Simulation summary

potassium dithioferrate [C2/c, no. 15] | r²SCAN | hole mass in the heaviest direction 6.11 mₑ | holes' distance to the next band at their edge 0.35 eV | electrons' least distance to the next band, among the states near their edge 0.04 eV | holes' least distance to the next band, among the states near their edge 0.21 eV
LiMg4Sb2As [R-3m, no. 166] | r²SCAN | hole mass in the heaviest direction 1.28 mₑ | density-of-states mass of the holes 1.68 mₑ | holes' distance to the next band at their edge 0.04 eV | holes' least distance to the next band, among the states near their edge 0.00 eV | complexity factor of the electrons 6.5
NaNbN2 [R-3m] | r2SCAN+rVV10 | hole mass in the heaviest direction 13.59 mₑ | holes' distance to the next band at their edge 0.00 eV | electrons' least distance to the next band, among the states near their edge 2.21 eV | holes' least distance to the next band, among the states near their edge 0.00 eV
BaGa4As4O13 [I-4, no. 82] | r²SCAN | hole mass in the heaviest direction 15.41 mₑ | holes' distance to the next band at their edge 0.26 eV | electrons' least distance to the next band, among the states near their edge 0.53 eV | holes' least distance to the next band, among the states near their edge 0.00 eV | distance from the electrons' edge to the other spin's 0.00 eV | distance from the holes' edge to the other spin's 0.00 eV
CsHgCl3 [P4/mbm] | r2SCAN+rVV10 | hole mass in the heaviest direction 0.74 mₑ | holes' distance to the next band at their edge 0.10 eV | electrons' least distance to the next band, among the states near their edge 3.35 eV | holes' least distance to the next band, among the states near their edge 0.00 eV | greatest mass of either carrier in any direction 0.74 mₑ | greater of the two carriers' density-of-states masses 0.93 mₑ
HgScAsI2 [P3m1, no. 156] | r2SCAN+rVV10 | hole mass in the heaviest direction 10.66 mₑ | holes' distance to the next band at their edge 0.00 eV | electrons' least distance to the next band, among the states near their edge 1.08 eV | holes' least distance to the next band, among the states near their edge 0.00 eV
Rb2AgAsCl6 [Fm-3m, no. 225] | r2SCAN+rVV10 | hole mass in the heaviest direction 0.39 mₑ | holes' distance to the next band at their edge 1.09 eV | electrons' least distance to the next band, among the states near their edge 2.11 eV | holes' least distance to the next band, among the states near their edge 0.99 eV | greatest mass of either carrier in any direction 0.39 mₑ | greater of the two carriers' density-of-states masses 1.04 mₑ
Pb2In2IBr5 [P1] | r²SCAN | hole mass in the heaviest direction 2.60 mₑ | holes' distance to the next band at their edge 0.46 eV | mean mass of the heavier carrier 0.91 mₑ | ratio of the heavier carrier's mean mass to the lighter one's 1.34
Na2TeO3 [P21/c] | r2SCAN+rVV10 | hole mass in the heaviest direction 1.65 mₑ | holes' distance to the next band at their edge 0.50 eV | electrons' least distance to the next band, among the states near their edge 0.00 eV | holes' least distance to the next band, among the states near their edge 0.22 eV | distance from the electrons' edge to the other spin's 0.00 eV | distance from the holes' edge to the other spin's 0.00 eV
NaGeSbO5 [C2/c, no. 15] | r²SCAN | hole mass in the heaviest direction 5.53 mₑ | holes' distance to the next band at their edge 0.39 eV | least vertical distance from the electrons' band to the next, near its edge 2.86 eV | holes' least distance to the next band, among the states near their edge 0.24 eV
CaMg5Sb2As2 [P-3m1, no. 164] | r2SCAN+rVV10 | hole mass in the heaviest direction 2.04 mₑ | holes' distance to the next band at their edge 0.00 eV | electrons' least distance to the next band, among the states near their edge 0.05 eV | holes' least distance to the next band, among the states near their edge 0.00 eV | limited density-of-states mass of the electrons 1.57 mₑ
palmierite-type lead orthovanadate | r²SCAN | hole mass in the heaviest direction 3.39 mₑ | holes' distance to the next band at their edge 0.66 eV | electrons' least distance to the next band, among the states near their edge 0.00 eV | holes' least distance to the next band, among the states near their edge 0.41 eV
Mg2ScO2N [I4/mmm, no. 139] | r²SCAN | hole mass in the heaviest direction 48.57 mₑ | density-of-states mass of the holes 1.66 mₑ | holes' distance to the next band at their edge 0.00 eV | holes' least distance to the next band, among the states near their edge 0.00 eV | distance from the holes' edge to the other spin's 0.00 eV
calcium lead bromide (CaPbBr4) [Fdd2, no. 43] | r²SCAN | hole mass in the heaviest direction 6.46 mₑ | density-of-states mass of the holes 7.42 mₑ | holes' distance to the next band at their edge 0.18 eV | holes' least distance to the next band, among the states near their edge 0.00 eV
mercury(II) orthoborate [R-3c, no. 167] | r2SCAN+rVV10 | hole mass in the heaviest direction 6.28 mₑ | holes' distance to the next band at their edge 0.11 eV | electrons' least distance to the next band, among the states near their edge 1.60 eV | holes' least distance to the next band, among the states near their edge 0.00 eV | distance from the electrons' edge to the other spin's 0.00 eV | distance from the holes' edge to the other spin's 0.00 eV
SiO2 [Fd-3m] | r²SCAN | hole mass in the heaviest direction 1.79 mₑ | holes' distance to the next band at their edge 1.01 eV | electrons' least distance to the next band, among the states near their edge 3.54 eV | holes' least distance to the next band, among the states near their edge 0.00 eV | distance from the electrons' edge to the other spin's 0.00 eV | distance from the holes' edge to the other spin's 0.00 eV
zinc phosphorus triselenide [P-31c, no. 163] | r2SCAN+rVV10 (remark: or more) | hole mass in the heaviest direction 50 mₑ
niobium vanadium sulfide (NbVS6) [P-1, no. 2] | r2SCAN+rVV10 | hole mass in the heaviest direction 10.57 mₑ | holes' distance to the next band at their edge 0.49 eV | electrons' least distance to the next band, among the states near their edge 0.00 eV | holes' least distance to the next band, among the states near their edge 0.07 eV | mean electron mass within the layers 0.47 mₑ
strontium lead selenide (Sr2PbSe3) [P4/mmm, no. 123] | r2SCAN+rVV10 | hole mass in the heaviest direction 0.25 mₑ | holes' distance to the next band at their edge 0.11 eV | electrons' least distance to the next band, among the states near their edge 0.00 eV | holes' least distance to the next band, among the states near their edge 0.01 eV | distance from the electrons' edge to the other spin's 0.00 eV | distance from the holes' edge to the other spin's 0.00 eV
cinnabar-type mercuric selenide [P3_221, no. 154] | r2SCAN+rVV10 | hole mass in the heaviest direction 3.41 mₑ | holes' distance to the next band at their edge 0.16 eV | electrons' least distance to the next band, among the states near their edge 1.88 eV | holes' least distance to the next band, among the states near their edge 0.00 eV | distance from the electrons' edge to the other spin's 0.00 eV | distance from the holes' edge to the other spin's 0.00 eV [measured: HgSe (zinc blende, F-43m): hole mass = 0.78 m_e (single value)]
O3-type sodium chromium disulfide | r²SCAN | hole mass in the heaviest direction 8.52 mₑ | holes' distance to the next band at their edge 0.08 eV | electrons' least distance to the next band, among the states near their edge 0.71 eV | holes' least distance to the next band, among the states near their edge 0.00 eV
In3PS2 [P3m1] | r2SCAN+rVV10 | hole mass in the heaviest direction 1.75 mₑ | holes' distance to the next band at their edge 0.22 eV | electrons' least distance to the next band, among the states near their edge 1.35 eV | holes' least distance to the next band, among the states near their edge 0.12 eV | mean mass of the heavier carrier 0.31 mₑ
LiSbS2 [R-3m, no. 166] | GGA-PBE | hole mass in the heaviest direction 1.10 mₑ | density-of-states mass of the holes 2.46 mₑ | holes' distance to the next band at their edge 1.47 eV | holes' least distance to the next band, among the states near their edge 1.31 eV | greatest mass of either carrier in any direction 3.61 mₑ
ScRhTe [F-43m] | r²SCAN | hole mass in the heaviest direction 0.31 mₑ | density-of-states mass of the holes 0.96 mₑ | holes' distance to the next band at their edge 0.00 eV | holes' least distance to the next band, among the states near their edge 0.00 eV | complexity factor of the electrons 4.9